crystal, functional, remark, "Eth (thermochemical, 0 K) [eV]"
gas-phase dissociative ionization e⁻ + MnCp(NH2) → Mn(NH2)⁺ + Cp + 2 e⁻, PBE0-D3(BJ)//ωB97X-D3(BJ), not checked against measurements, 10.33
Cl atom elimination from MoCl4I upon gas-phase electron capture to leave the MoCl3I⁻ anion, B2GP-PLYP-D3(BJ)//ωB97X-D3(BJ), not checked against measurements, -0.57
the gas-phase dissociative electron attachment e⁻ + LaCl3(C2H4) → LaCl2(C2H4) + Cl⁻, CCSD(T)//ωB97X-D3(BJ), not checked against measurements, 1.31
reaction TeCl(SH)(g) + e⁻ → TeCl⁺(g) + SH⁻(g) + e⁻, ωB97M-V//ωB97X-D3(BJ), not checked against measurements, 8.81
dissociative electron capture by gaseous RuOF3 to give RuOF2 + F⁻, r2SCAN-D4//ωB97X-D3(BJ), not checked against measurements, 0.19
F atom elimination from ZnFCl upon gas-phase electron capture to leave the ZnCl⁻ anion, B2GP-PLYP-D3(BJ)//ωB97X-D3(BJ), not checked against measurements, 3.02
the gas-phase ion-pair formation e⁻ + Si(iBu)F3 → SiF3⁻ + iBu⁺ (rearranged) + e⁻, B2GP-PLYP-D3(BJ)//ωB97X-D3(BJ), not checked against measurements, 8.30
the gas-phase dissociative ionization e⁻ + SnCl2(OiPr) → SnCl(OiPr) + Cl⁺ + 2 e⁻, PBE0-D3(BJ)//ωB97X-D3(BJ), not checked against measurements, 14.87